First-principles data

compound  symmetry  functional  Frohlich mass (hole) [m_0]  Fröhlich effective mass for electrons [m_0]
zircon-type LuVO4  I41/amd  r2SCAN  4.9  1.3
Sn₂OF₅  C2/m  r2SCAN  2.5  0.50
rock-salt BaO  -  r2SCAN  1.4  0.54
wurtzite-stannite Cu₂MgSiS₄  -  r2SCAN  1.3  0.28